Calculated properties

Crystal	Symmetry	Theory	Bulk modulus [GPa]
Au5 Cr1	No. 65	r²SCAN	144
Be3 Co4 Ta1	No. 123	r²SCAN	222
cadmium hydroxide chloride (Cd(OH)Cl)	No. 186	r²SCAN+rVV10	51
Cr7 Ir1 N16	No. 38	r²SCAN	174
As1 Pt5 Tl1	No. 123	r²SCAN	201
Ba2MnO4	I4/mmm	r²SCAN+U	109
Ba1 Nb1 O6 Pr1 Sr1	No. 4	r²SCAN+rVV10	136
Ca2 Pd1 Zn1	No. 160	r²SCAN+rVV10	32
V5Pt	C2/m	r²SCAN	222
Fe3 Mn1 Si4	No. 146	r²SCAN	210
N1 Zn2 Zr4	No. 227	r²SCAN+rVV10	139
Co1 Cu1 Hf2 Sn2	No. 122	r²SCAN	132
Lu2 O7 V2	No. 12	r²SCAN	145
RhNb8Mo3O32	P1	r²SCAN	137
Co6Al5Ge	Cmmm	r²SCAN	186
Ni4 Sc1 Sn1	No. 216	r²SCAN	167
Al2 C1 Ta4	No. 227	r²SCAN	220
Lu1 Sn3	No. 63	r²SCAN	64
Ce6 O12 Ta1	No. 148	r²SCAN	148
Ge1 Hg2 Te4	No. 121	r²SCAN+rVV10	28
In1 Li1 O6 Si2	No. 15	r²SCAN	113
Co1 Ge53	No. 216	r²SCAN	71
Rh3 Sn4	No. 62	r²SCAN	124
platinum sesquisulfide (Pt$_{2}$S$_{3}$)	No. 166	r²SCAN+rVV10	59
Ba₃ZnB₅O₁₀(PO₄)	Pmn2₁, No. 31	r²SCAN+rVV10	85
B8 Bi1 Fe6 O24 Y1	No. 3	r²SCAN+U	180
C1 Fe2 Ge2 Lu2	No. 12	r²SCAN	116
Ba3 In1 O9 Ru2	No. 194	r²SCAN	134
Pb2 S1 Se1	No. 166	r²SCAN+rVV10	57
Al1 Mg1 Pt2	No. 123	r²SCAN	160
La2NiIr2	Cmce	r²SCAN	121
Ga1 I1 Tb1	No. 164	r²SCAN+D4	31